With DFT (r2SCAN), we obtain for the (10-1) surface of Nb₂Se₃ (P2₁/m) (top layer Se, then Se and Se) a vertical relaxation of surface selenium (negative towards the centre of the slab) of -0.07 angstrom.